r²SCAN on r²SCAN+rVV10 geometries predicts that one H2 molecule in hydrogenated amorphous silicon carbonitride (SiCN:H) with 39% H (modelled as Si36N22C28H54) (at one cell's lowest site, centred 2.32 Å from the nearest atom of the undisturbed glass, closest contact H to H 2.29 Å) (remark: not checked against measurements; the glass is a bond-switching model) has a gas insertion energy E_ins (w.r.t. the free gas, negative for binding) of -0.01 eV.